Computed values

When Sr2TaVO6 (I4/m) is calculated with r2SCAN+U, the modulus of rigidity is 95.9 GPa, the tensile modulus is 243 GPa, the Poisson's ratio (μ) is 0.27, the crystal density is 6.71 g cm⁻³, the bulk modulus (K) is 173 GPa and the Ranganathan–Ostoja-Starzewski anisotropy index is 0.20.

We ran DFT (r2SCAN) on tetragonal YZn₂Ga₂ (I4/mmm, tetragonal) and found that its modulus of rigidity is 56.9 GPa, its tensile modulus is 140 GPa, its Poisson's ratio (μ) is 0.23, its crystal density is 6.66 g cm⁻³, its bulk modulus (K) is 87.8 GPa and its Ranganathan–Ostoja-Starzewski anisotropy index is 0.06.

We ran DFT (r2SCAN) on orthorhombic Ta₄NbMo₃ (Pmmm, orthorhombic) and found that its modulus of rigidity is 56.5 GPa, its tensile modulus is 156 GPa, its Poisson's ratio (μ) is 0.38, its crystal density is 13.5 g cm⁻³, its bulk modulus (K) is 224 GPa and its Ranganathan–Ostoja-Starzewski anisotropy index is 0.57.

Experiment gives La2S3 (Pnma) a density of 4.9 g/cm³ (α, pycnometry). We ran r2SCAN+rVV10 on La2S3 (Pnma) and found that its modulus of rigidity is 36.8 GPa, its tensile modulus is 95.1 GPa, its Poisson's ratio (μ) is 0.29, its crystal density is 4.98 g cm⁻³, its bulk modulus (K) is 76.4 GPa and its Ranganathan–Ostoja-Starzewski anisotropy index is 0.13.

When hexagonal LaAuSi (P6₃/mmc, hexagonal) is calculated with DFT (r2SCAN), the modulus of rigidity is 46.2 GPa, the tensile modulus is 119 GPa, the Poisson's ratio (μ) is 0.29, the crystal density is 8.61 g cm⁻³, the bulk modulus (K) is 92.1 GPa and the Ranganathan–Ostoja-Starzewski anisotropy index is 0.28.

When tetragonal Mg₃TiRh₄ (P4/mmm, tetragonal) is calculated with DFT (r2SCAN), the modulus of rigidity is 75.1 GPa, the tensile modulus is 193 GPa, the Poisson's ratio (μ) is 0.28, the crystal density is 7.57 g cm⁻³, the bulk modulus (K) is 148 GPa and the Ranganathan–Ostoja-Starzewski anisotropy index is 0.02.

In the lab, Y6WO12 (Fm-3m) shows a density of 6 g/cm³. We ran DFT (r2SCAN) on rhombohedral Y₆WO₁₂ (R3̄, rhombohedral) and found that its modulus of rigidity is 73.3 GPa, its tensile modulus is 190 GPa, its Poisson's ratio (μ) is 0.30, its crystal density is 5.89 g cm⁻³, its bulk modulus (K) is 156 GPa and its Ranganathan–Ostoja-Starzewski anisotropy index is 0.17.

When YAgCr2O8 (I-4) is calculated with DFT (r2SCAN), the modulus of rigidity is 40.1 GPa, the tensile modulus is 107 GPa, the Poisson's ratio (μ) is 0.33, the crystal density is 4.94 g cm⁻³, the bulk modulus (K) is 105 GPa and the Ranganathan–Ostoja-Starzewski anisotropy index is 0.16.

We ran r2SCAN+U on monoclinic NiCo₂SiO₄ (Cm, monoclinic) and found that its modulus of rigidity is 33.4 GPa, its tensile modulus is 92.2 GPa, its Poisson's ratio (μ) is 0.38, its crystal density is 4.94 g cm⁻³, its bulk modulus (K) is 119 GPa and its Ranganathan–Ostoja-Starzewski anisotropy index is 3.8.

When orthorhombic Sr₂CaP₄ (Fdd2, orthorhombic) is calculated with r2SCAN+rVV10, the modulus of rigidity is 29.7 GPa, the tensile modulus is 74.2 GPa, the Poisson's ratio (μ) is 0.25, the crystal density is 3.27 g cm⁻³, the bulk modulus (K) is 49.1 GPa and the Ranganathan–Ostoja-Starzewski anisotropy index is 0.14.

When tetragonal BaSr₄Nb₅O₁₅ (P4/mmm, tetragonal) is calculated with DFT (r2SCAN), the modulus of rigidity is 92.4 GPa, the tensile modulus is 238 GPa, the Poisson's ratio (μ) is 0.29, the crystal density is 5.96 g cm⁻³, the bulk modulus (K) is 189 GPa and the Ranganathan–Ostoja-Starzewski anisotropy index is 0.51.

When hexagonal Zr₅Pb₃ (P6₃/mcm, hexagonal) is calculated with DFT (r2SCAN), the modulus of rigidity is 45.6 GPa, the tensile modulus is 120 GPa, the Poisson's ratio (μ) is 0.31, the crystal density is 9.47 g cm⁻³, the bulk modulus (K) is 104 GPa and the Ranganathan–Ostoja-Starzewski anisotropy index is 0.55.

We ran DFT (r2SCAN) on monoclinic Fe₅Rh (C2/m, monoclinic) and found that its modulus of rigidity is 87.4 GPa, its tensile modulus is 228 GPa, its Poisson's ratio (μ) is 0.30, its crystal density is 8.61 g cm⁻³, its bulk modulus (K) is 192 GPa and its Ranganathan–Ostoja-Starzewski anisotropy index is 0.66.

We ran DFT (r2SCAN) on rhombohedral Sc₃Fe₇B₂ (R3̄m, rhombohedral) and found that its modulus of rigidity is 89.1 GPa, its tensile modulus is 222 GPa, its Poisson's ratio (μ) is 0.25, its crystal density is 5.96 g cm⁻³, its bulk modulus (K) is 146 GPa and its Ranganathan–Ostoja-Starzewski anisotropy index is 0.04.

In experiments on CoAl3.25 (alloy), the density is 4.034 g/cm³ (X-ray). We ran DFT (r2SCAN) on monoclinic Co₄Al₁₃ (C2/m, monoclinic) and found that its modulus of rigidity is 71.1 GPa, its tensile modulus is 180 GPa, its Poisson's ratio (μ) is 0.27, its crystal density is 4.11 g cm⁻³, its bulk modulus (K) is 129 GPa and its Ranganathan–Ostoja-Starzewski anisotropy index is 0.55.

When tetragonal Hf₄FeRh₃ (P4/mmm, tetragonal) is calculated with DFT (r2SCAN), the modulus of rigidity is 51.8 GPa, the tensile modulus is 141 GPa, the Poisson's ratio (μ) is 0.36, the crystal density is 13.2 g cm⁻³, the bulk modulus (K) is 173 GPa and the Ranganathan–Ostoja-Starzewski anisotropy index is 0.55.